DFT results

cubic LiTaRuSi in F-43m by hybrid DFT (HSE06) => electron effective mass 0.34 m_e
Cd6S5Se in R3m by HLE16 => electron effective mass 0.24 m_e
monoclinic C6H7N3O3 in P2_1/c, +0.8% biaxial strain in the (001) plane by optB88-vdW (remark: doubtful) => electron effective mass 5.18 m_e
Rb2HgSe2 in C2/m, on the lattice of Cs2HgSe2 by r2SCAN+D4 (remark: doubtful: a control may not isolate what it is meant to, or may not be quite as described) => electron effective mass 0.38 m_e